{"compound": "Sn3Si", "space_group": "P-4m2", "system": "uniaxial strain ε = +1.6% along [110]", "method": "r2SCAN", "strain energy [meV per atom]": 1.370, "σ (uniaxial, tension positive) [GPa]": 0.963}
{"compound": "Pd2Se3S", "space_group": "P21", "system": "-0.75% equibiaxial strain in (001)", "method": "rev-vdW-DF2", "unit-cell parameter a [Å]": 5.842, "b [Å]": 5.744, "unit-cell edge length c [Å]": 7.392, "mass density [g/cm³]": 6.451, "average distance from each atom to its closest neighbor [Å]": 2.367, "shortest Se nearest-neighbour distance [Å]": 2.270}
{"compound": "KSrNb2O6", "space_group": "P4/mmm", "method": "MACE-MPA-0 (machine-learned potential)", "mean atomic volume [Å^3/atom]": 13.5}
{"compound": "dolomite (CaMgC2O6)", "system": "-2.4% equibiaxial strain in (0001)", "method": "PBEsol", "min. optical phonon freq. at Γ (imag. as negative) [1/cm]": 127.7, "mean clamped-ion dielectric constant": 2.814, "directionally averaged long-wavelength refractive index": 1.678, "birefringence (ne − no)": -0.175, "experimental value": "unstrained CaMgC2O6 (dolomite, R-3): refractive index = 1.622 (single crystal, at 589 nm, mean of principal indices), size of the birefringence = 0.18 (single crystal)"}
{"compound": "CaRuO3", "space_group": "Imma", "method": "r2SCAN", "net magnetic moment μ [Bohr magnetons per atom]": 0.40}
{"compound": "HfZr2TiO8", "space_group": "P2", "system": "ordered P2 structure with 75% unlike-atom pairs", "method": "PBE0", "calculated Eg [eV]": 5.31}
{"compound": "purple plague (AuAl2)", "space_group": "Fm-3m", "method": "PBE", "compression modulus [GPa]": 107}
{"compound": "ScVGaAs", "space_group": "Pmn21", "system": "at 16 GPa", "method": "PBEsol", "volume strain εV [%]": -9.883}